We ran DFT-r2SCAN on a neutral Pd vacancy in CsCl-type MgPd in Pm-3m, cubic (32-atom cell) and found that its mean outward shift of the defect site's first shell of neighbours is -0.034 Å and its largest shift of a host atom is 0.043 Å.

We ran DFT-PBE on a neutral In vacancy in fcc In (27-atom cell) and found that its mean outward shift of the defect site's first shell of neighbours is -0.053 Å and its largest shift of a host atom is 0.053 Å.

When a neutral Mo vacancy in Ba2ZnMoO6 in Fm-3m, cubic (40-atom cell) is calculated with DFT-r2SCAN, the mean outward shift of the defect site's first shell of neighbours is 0.272 Å and the largest shift of a host atom is 0.272 Å.

When a neutral Sn vacancy (site 1 of 2) in Sn3GeO8 in Cmmm, orthorhombic (48-atom cell) is calculated with DFT-PBEsol, the mean outward shift of the defect site's first shell of neighbours is 0.072 Å and the largest shift of a host atom is 0.177 Å.

When neutral antisite Sb on the Mg sublattice (next to 2 Ag and 10 Mg) in Mg14AgSb in P-6m2, hexagonal (32-atom cell) is calculated with DFT-r2SCAN, the mean outward shift of the defect site's first shell of neighbours is 0.005 Å and the largest shift of a host atom is 0.125 Å.

When a neutral Sn vacancy (site 2 of 3) in HfSn3S8 in P1, triclinic (24-atom cell) is calculated with PBE+D3(BJ), the mean outward shift of the defect site's first shell of neighbours is -0.352 Å and the largest shift of a host atom is 2.006 Å.

We ran DFT-PBEsol on a neutral Mg vacancy in MgAl2 in P-3m1, trigonal (24-atom cell) and found that its mean outward shift of the defect site's first shell of neighbours is -0.022 Å and its largest shift of a host atom is 0.060 Å.

We ran PBE+D3(BJ) on a neutral Mo vacancy (next to 6 Se) in MoSSe in P-6m2, hexagonal (24-atom cell) and found that its mean outward shift of the defect site's first shell of neighbours is -0.090 Å and its largest shift of a host atom is 0.092 Å.